NbSiAs (P4/nmm), partner: Cu(001), face: (0 0 1) by r²SCAN -> r2SCAN work of adhesion to Cu(001) 2.30 J/m2, ratio of work of adhesion to work of cohesion for the interface with Cu(001) (DFT-r2SCAN) 0.66, interfacial energy with Cu(001) (r2SCAN) 0.37 J/m2